DFT results

crystal; space group; functional; net moment [μB/atom]
monoclinic AlPaBr₆Cl₂; No. 5; DFT (r2SCAN); 0.00
rhombohedral Co₂Ga₂GeSb; No. 160; DFT (r2SCAN); 0.00